Computed values

[r2SCAN meta-GGA] KNaGeF6 in Pnma, no. 62: theoretical bandgap = 7.17 eV
[HSE06 hybrid DFT] LiCeIn2Cl6 in C2/m: theoretical bandgap = 3.93 eV
[HSE06 hybrid DFT] AlSiO3 in P-31m: theoretical bandgap = 6.82 eV
[HSE06 hybrid DFT] LuV2O6 in P-1, no. 2: theoretical bandgap = 2.61 eV
[HSE06 hybrid DFT] Tm2SiI2 in R-3m, no. 166 (remark: 4f levels left out): theoretical bandgap = 0.40 eV
[HSE06 hybrid DFT] spinel dimagnesium silicate: theoretical bandgap = 6.99 eV [observed: Mg2SiO4 (forsterite, Pnma): band gap 8.7 eV (300 K, normal-incidence specular reflectance)]
[HSE06 hybrid DFT] MgO (magnesium monoxide) in Pm-3m, no. 221: theoretical bandgap = 4.19 eV [observed: MgO (Fm-3m): band gap 7.7 eV (direct, optical)]
[HSE06 hybrid DFT] AgPbBiCl6 in P-31c, no. 163: theoretical bandgap = 3.71 eV